First-principles data

InGaZnO4 (amorphous, low density, 5.24 g/cm³), In atom (with a share of the trapped electrons; neighbours O at 2.11, 2.15 and 2.17 Å; nearest metal Ga at 2.61 Å; 3.44 Å from the defect) at an O vacancy holding one H (charge -1; as H on metal; the missing O was bonded to 2 Ga and 1 Zn; nearest metals Ga at 1.7 Å, Ga at 1.8 Å, Zn at 3.1 Å, Zn at 3.3 Å and In at 3.4 Å)
functional: r²SCAN ΔSCF
remark: not checked against measurements; a learned potential made the glass; metals trap two of the electrons, and in HSE06 such forms are almost never as stable as charge +1; without the cell's charged background, about 0.2 eV higher per unit of positive charge
core-level In 3d binding-energy shift (relative to its element's mean in the defect-free film): -0.06 eV